Computed values

When Al2Ru (I4/mmm, tetragonal) (r2SCAN structure) is calculated with r2SCAN meta-GGA (remark: its Fermi surface is small, so slight doping could change this greatly; it has a gap, or nearly one, in some functional, so may be no metal), the a-axis ρ₀λ figure of merit in the constant-mean-free-path approximation is 452 ×10⁻¹⁶ Ω m², the product of bulk resistivity and electron mean free path for current along c, with constant mean free path is 322 ×10⁻¹⁶ Ω m² and the ρλ product (constant mean free path, from the direction-averaged conductivity) is 398 ×10⁻¹⁶ Ω m².
We ran LAK on AlHfAu2 (Fm-3m, cubic) (r2SCAN structure) (remark: the lattice has imaginary phonons at 295 K in one or more functionals) and found that its ρ₀λ product (constant mean free path approximation) is 13.6 ×10⁻¹⁶ Ω m².
We ran DFT (PBEsol) on Cu3Au-type Pt3Ti (r2SCAN structure) and found that its ρ₀λ product (constant mean free path approximation) is 35.0 ×10⁻¹⁶ Ω m².
We ran LAK on InAuLa (P-62m, hexagonal) (r2SCAN structure) and found that its a-axis ρ₀λ figure of merit in the constant-mean-free-path approximation is 44.6 ×10⁻¹⁶ Ω m², its product of bulk resistivity and electron mean free path for current along c, with constant mean free path is 16.2 ×10⁻¹⁶ Ω m² and its ρλ product (constant mean free path, from the direction-averaged conductivity) is 28.2 ×10⁻¹⁶ Ω m².